Simulation summary

* tetragonal NpFe₂Si₂ [I4/mmm, No. 139], +4.5% biaxial strain in the (001) plane, other dimensions held: MACE-MPA-0 (machine-learned potential) lowest ω_opt(Γ) (< 0 if imaginary) 78.54 cm^-1
* tetragonal MoCu₂Al [P4/mmm, No. 123]: PET-OMat-S (machine-learned potential) lowest ω_opt(Γ) (< 0 if imaginary) 151.4 cm^-1
* tetragonal FePtNi₂ [P4/mmm, No. 123]: PET-OMat-S (machine-learned potential) lowest ω_opt(Γ) (< 0 if imaginary) 139.2 cm^-1
* tetragonal SrCu₂S₂ [I4/mmm, No. 139]: r2SCAN lowest ω_opt(Γ) (< 0 if imaginary) 75.16 cm^-1
* MgLu2S3 [P-3m1]: PBEsol lowest ω_opt(Γ) (< 0 if imaginary) 95.45 cm^-1
* cubic Ba₂Fe₂O₇ [Fd3̄m, No. 227]: PET-OMat-S (machine-learned potential) lowest ω_opt(Γ) (< 0 if imaginary) -284.5 cm^-1
* rhombohedral Mg₂ScTaO₆ [R3, No. 146]: MACE-MPA-0 (machine-learned potential) lowest ω_opt(Γ) (< 0 if imaginary) 185.2 cm^-1
* rhombohedral CaLa₂IrO₆ [R3̄, No. 148]: r2SCAN lowest ω_opt(Γ) (< 0 if imaginary) -1100 cm^-1